Q: What does MACE-MPA-0+D3(BJ) (machine-learned potential) give for the (010) surface of BaPbHgO2Br2 (space group Cm) (10.3 Å film)?
A: The surface energy is 0.53 J/m2.

Task: estimate the SevenNet-l3i5 (machine-learned potential) result for Mo on the Co site (Mo_Co) in L21 FeCo2Ge (1 out of 16).
Answer: substitution energy 0.62 eV

Task: estimate the GGA-PBEsol result for MgHg3STe3 (space group Amm2).
Answer: formation energy -0.29 eV/atom

Task: estimate the vdW-DF2 result for Al on the Ni site (Al_Ni) in Ni2PTe2 (space group P6_3/mmc) (1 out of 12).
Answer: density of states within about 0.4 eV of the Fermi level 0.521 states/eV per atom